{"compound": "Hg2BiSbO6", "space_group": "R-3", "method": "PET-OMat-S (machine-learned potential)", "C44 [GPa]": 54.85, "Hill-averaged Poisson ratio": 0.325, "speed of sound (longitudinal, polycrystalline) [km/s]": 4.423, "v_t (polycrystal) [km/s]": 2.253, "Debye temperature (elastic) [K]": 307.3}